DFT results

Ca4GeSi (R-3m), at 300 K by r²SCAN -> force from third-order IFCs as % of that from second-order IFCs at classical thermal displacements 18, % of heat-carrying phonon scattering from 4ph processes 6, 100 × κ_C/(κ_P + κ_C) 5
BaMn(CO3)F2 (P63/m) by r2SCAN+U -> per cent change in a-axis length for a unit-cell volume change of 1 per cent 0.22, % change in c per 1% change in cell volume 0.56
GaRhTiMg (F-43m) by HSE06 -> optical dielectric constant 20.0, n 4.48, n_max − n_min 0.000, sub-bandgap reflectance 0.403, electronic dipole polarizability 12.3 Å³ per formula unit
Sc2Ba3O5S (P4/mmm), at 300 K by r²SCAN -> median heat-carrier speed in the least thermally conductive direction 1.9 km s⁻¹, median relaxation time τ of the heat carriers in the most thermally resistive direction 10 ps